First-principles data

Calculations on MgCa3O4 [Cmmm, orthorhombic] with DFT (r2SCAN) (remark: without LO-TO splitting) yield a highest zone-center phonon frequency of 536 cm-1.

With r2SCAN+rVV10, we obtain for the (10-12) face of 6H-perovskite MgBa3Sb2O9 a surface energy of 1.3 J/m2.

Calculations on a neutral In vacancy in CuCd2InS4 [I-42m] (In-rich) with DFT (r2SCAN) yield a formation energy of 3.7 eV.

Calculations on the (100) face of Ga2Fe3Mn3 [P-4m2, tetragonal] with DFT (r2SCAN) yield a surface energy of 1.8 J/m2.